formula & symmetry & case & method & remark & E$_{vac}$ − E$_F$ [eV] & experiment \\
\hline
Ag$_4$Au$_3$Mg$_2$(001) slab & C2/m, monoclinic & 8.1 Å thick & HLE17 & - & 5.1 & - \\
As$_2$CrSc(11$\bar{2}$0) slab & R$\bar{3}$m, rhombohedral & 7.5 Å thick & GGA-PBEsol & - & 4.5 & - \\
Al$_6$Au$_3$Sr$_2$(10$\bar{1}$0) slab & P$\bar{6}$2m, hexagonal & 6.9 Å thick & SG4 & - & 3.3 & - \\
Y5PdIn4 & P4/mmm & (101) surface, 10.3 Å film & GGA-PBEsol & - & 3.6 & - \\
Sc$_6$Te$_2$Zn(10$\bar{1}$0) slab & P$\bar{6}$2m, hexagonal & 13.3 Å thick & GGA-PBEsol & - & 3.5 & - \\
Ti4Ag3 & I4/mmm & (110) surface, 6.1 Å film & r2SCAN+rVV10 & - & 4.0 & - \\
Ge$_2$HfTa$_2$(100) slab & P4/mbm, tetragonal & 3.5 Å thick & r2SCAN+SOC & - & 4.5 & - \\
Bi$_3$InTe$_4$(100) slab & I4/mmm, tetragonal & 12.8 Å thick & HSE03 & - & 4.1 & - \\
CaIrSr$_2$(010) slab & Pnma, orthorhombic & 9.7 Å thick & r2SCAN+SOC & doubtful: the k-mesh, or the interpolation on it, may be too coarse & 2.6 & - \\
ScTi2N2 & Immm & (010) surface, 8.2 Å film & r²SCAN & - & 3.0 & - \\
GaHfV(100) slab & P4/nmm, tetragonal & 3.7 Å thick & LDA & - & 4.1 & - \\
Ga$_2$LaMgNi$_2$(11$\bar{2}$0) slab & P$\bar{3}$m1, trigonal & 4.2 Å thick & LDA & - & 3.9 & - \\
GeMn$_2$Rh$_3$ & - & (010)-oriented film, roughly 13 angstroms thick, using the ordered phase's crystallographic axes & r²SCAN & - & 4.6 & - \\
Y4SeS2 & R-3m & (11-20) surface, 5.8 Å film & BEEF-vdW & - & 3.1 & - \\
Fe(001) slab & Fm$\bar{3}$m, cubic & 3.4 Å thick & r²SCAN & - & 4.9 & Fe (Im-3m): work function 4.4 eV ((001) face, approximate value) \\
MoPt5Cu4 & P4/mmm & (101) surface, 8.2 Å film & r2SCAN+D3(BJ)+SOC & - & 4.9 & - \\